| Formula | Case | Theory | Remark | Result |
|---|---|---|---|---|
| O-Zr glass (33.3 at.% Zr, balance O) | interstitial N (Nᵢ), mean across sites, Fermi energy at the valence band edge, with molecular N₂ as the reference state | HSE06 | this method failed its lab check; a learned potential made the glass | ΔEf (charge state +1) 1.17 eV; ΔEf (charge state 0) 3.70 eV; ΔEf (charge state -1) 6.22 eV; ΔEf (charge state -2) 9.94 eV; ΔEf (charge state -3) 12.44 eV |
| amorphous GeO2 | F on O's site, mean over sites, Fermi level at the valence band's top, against F2 molecules and O2 molecules | r2SCAN | the same calculation in HSE06 failed its lab check; a learned potential made the glass | ΔEf (charge state +1) -2.25 eV; ΔEf (charge state 0) 0.70 eV; ΔEf (charge state -1) 3.44 eV |
| amorphous TiO2 | interstitial F, mean over sites, Fermi level at the valence band's top, against F2 molecules | HSE06 | this method failed its lab check; a learned potential made the glass | ΔEf (charge state -1) 0.39 eV |
| O-Hf-Si glass (16.7 at.% Hf and 16.7 at.% Si, balance O) | Pb replacing Hf (Pb(Hf)), site-averaged, EF at VBM, μ from fcc Pb and hcp Hf | r2SCAN | the same calculation in HSE06 failed its lab check; a learned potential made the glass | ΔEf (charge state +1) 8.73 eV; ΔEf (charge state 0) 8.80 eV; ΔEf (charge state -1) 10.46 eV; ΔEf (charge state -2) 11.77 eV |
| amorphous Si2N2O | Te on Si's site, mean over sites, Fermi level at the valence band's top, against trigonal Te and Si | r2SCAN | the same calculation in HSE06 failed its lab check in oxides; a learned potential made the glass | ΔEf (charge state +2) 6.84 eV; ΔEf (charge state +1) 6.11 eV; ΔEf (charge state 0) 5.96 eV; ΔEf (charge state -1) 8.36 eV |
| O-Si glass (33.3 at.% Si, balance O) | Cr replacing Si (Cr(Si)), site average, Fermi energy at the valence-band edge, relative to body-centred cubic chromium and elemental silicon | r2SCAN | the same calculation in HSE06 failed its lab check; a learned potential made the glass | ΔEf (charge state +2) 3.24 eV; ΔEf (charge state +1) 2.56 eV; ΔEf (charge state 0) 3.68 eV; ΔEf (charge state -1) 7.49 eV; ΔEf (charge state -2) 13.93 eV |
| O-Y glass (40 at.% Y, balance O) | S replacing O (S(O)), site-averaged, EF at the VBM, relative to orthorhombic S₈ and O₂ molecules | r2SCAN | the same calculation in HSE06 failed its lab check; a learned potential made the glass | ΔEf (charge state +2) 0.82 eV; ΔEf (charge state +1) 2.26 eV; ΔEf (charge state 0) 2.65 eV; ΔEf (charge state -1) 6.63 eV |
| O-Sn glass (33.3 at.% Sn, balance O) | N replacing O (N(O)), arithmetic mean over sites, Fermi level at EV, with respect to molecular N₂ and molecular O₂ | HSE06 | this method failed its lab check; a learned potential made the glass | ΔEf (charge state +1) 2.57 eV; ΔEf (charge state 0) 4.68 eV; ΔEf (charge state -1) 6.57 eV |
| O-Al-Mg glass (28.6 at.% Al and 14.3 at.% Mg, balance O) | F replacing O (F(O)), arithmetic mean over sites, Fermi level at EV, with respect to molecular F₂ and molecular O₂ | HSE06 | this method failed its lab check; a learned potential made the glass; the carrier often lies away from the defect | ΔEf (charge state -1) 6.30 eV |
| O-Zn-Sn glass (20 at.% Zn and 20 at.% Sn, balance O) | Cl replacing O (Cl(O)), arithmetic mean over sites, Fermi level at EV, with respect to molecular Cl₂ and molecular O₂ | HSE06 | this method failed its lab check; a learned potential made the glass; only 3 of 6 sites gave a value; the carrier often lies away from the defect | ΔEf (charge state 0) 2.83 eV |
| O-Hf glass (33.3 at.% Hf, balance O) | N replacing O (N(O)), arithmetic mean over sites, Fermi level at EV, with respect to molecular N₂ and molecular O₂ | r2SCAN | the same calculation in HSE06 failed its lab check; a learned potential made the glass | ΔEf (charge state +1) 4.05 eV; ΔEf (charge state 0) 5.25 eV; ΔEf (charge state -1) 6.42 eV |
| O-Te glass (33.3 at.% Te, balance O) | Ni replacing Te (Ni(Te)), mean over sites, Fermi level at the valence band's top, against fcc Ni and trigonal Te | r2SCAN | the same calculation in HSE06 failed its lab check; a learned potential made the glass | ΔEf (charge state +1) 0.09 eV; ΔEf (charge state 0) 0.80 eV; ΔEf (charge state -1) 2.06 eV; ΔEf (charge state -2) 2.91 eV; ΔEf (charge state -3) 5.41 eV |
| amorphous InGaZnO4 | Sn on In's site, mean over sites, Fermi level at the valence band's top, against grey Sn and tetragonal In | r2SCAN | the same calculation in HSE06 failed its lab check; a learned potential made the glass | ΔEf (charge state +1) -1.22 eV; ΔEf (charge state -1) 3.07 eV |
| O-La glass (40 at.% La, balance O) | H replacing O (H(O)), arithmetic mean over sites, Fermi level at EV, with respect to molecular H₂ and molecular O₂ | HSE06 | this method failed its lab check; a learned potential made the glass | ΔEf (charge state +1) 0.97 eV; ΔEf (charge state 0) 5.14 eV |